Computed values

Crystal	Symmetry	Method	Result
Ni2BaAs4	Fddd, orthorhombic	r²SCAN	DOS at EF 0.44 per eV per atom
CsMo2O11P2	P21/c, monoclinic	HSE	largest absolute integrated magnetization in any Mo atomic sphere 0.42 μB
YScRu4	F-43m	r²SCAN	electric field gradient Vzz at Y 0.00 ×10²¹ V/m²; electric field gradient Vzz at Sc 0.00 ×10²¹ V/m²; electric field gradient Vzz at Ru -1.81 ×10²¹ V/m²; electric field gradient asymmetry η at the ruthenium nucleus 0.00; modulus of the ruthenium nuclear quadrupole coupling e²Qq/h 20.1 MHz; Ru NQR frequency ν_NQR (highest line) 6.04 MHz
Y6GeAs2S3	C2/m, monoclinic	r²SCAN	shear modulus of elasticity 57.4 GPa; tensile modulus 140 GPa; Poisson's ratio ν 0.22; crystal density 5.09 g/cm³; bulk modulus under hydrostatic loading 84.3 GPa; universal anisotropy factor AU 0.51
Cs3HBr2	P-3m1, trigonal	r2SCAN+rVV10	energy above the ground-state hull 44 meV per atom; E_coh 2.70 eV atom⁻¹; crystal density 3.72 g/cm³
BeBiCsS3	P21/m, monoclinic	r2SCAN+rVV10	hole effective mass along [010] 0.84 m0; hole effective mass at 18 degrees from the direction perpendicular to the ab plane 1.4 m0; hole effective mass mh* at 18° from [100] 5.0 m0
AlZrSc6	Cmmm, orthorhombic	r²SCAN	shear modulus of elasticity 25.9 GPa; tensile modulus 68.1 GPa; Poisson's ratio ν 0.32; crystal density 3.46 g/cm³; bulk modulus under hydrostatic loading 62.0 GPa; universal anisotropy factor AU 4.3
Au5Pd6La	Immm, orthorhombic	r²SCAN	ρλ figure of merit along the worst transport axis 28.4 ×10⁻¹⁶ Ω m²
Cr8Mn3NiS16	R3m, rhombohedral	r²SCAN	effective mass of holes in the a–b plane 2.9 m0; mh* along c 4.5 m0
TiPTe	Immm, orthorhombic	r²SCAN	computed E_gap with SO coupling 0.00 eV
MnPo2O6	P21/c, monoclinic	HSE	computed lowest direct bandgap 3.42 eV; computed E_gap with SO coupling 3.07 eV
CsTcHBr6	P-1	r2SCAN+rVV10 shifted to the HSE06 gap	refractive index at 589 nm for light polarized at 41° to a 2.15; refractive index (589 nm, 32° from c) 2.35; refractive index n at 40° from [010] (λ = 589 nm) 2.48
Pt3DyB	P4mm, tetragonal	r²SCAN	interband contribution to ε2 at 0.5 eV 12; interband contribution to ε2 at 0.75 eV 27; interband contribution to ε2 at 1 eV 30; interband contribution to ε2 at 1.25 eV 30; interband contribution to ε2 at 1.5 eV 33; interband contribution to ε2 at 2 eV 35
GaAu6Y2	P-3m1, trigonal	r²SCAN	L* 88; colour parameter a* -4; CIELAB b* 10; chroma (C*ab) 11
Co5La2Si4	Fmmm, orthorhombic	r²SCAN	stiffness matrix element C44 91.6 GPa; stiffness matrix element C55 94.2 GPa; stiffness matrix element C66 76.7 GPa
Cu3RhSr2As4	P-4m2, tetragonal	r²SCAN	L* 72; colour parameter a* 7; CIELAB b* 11; chroma (C*ab) 13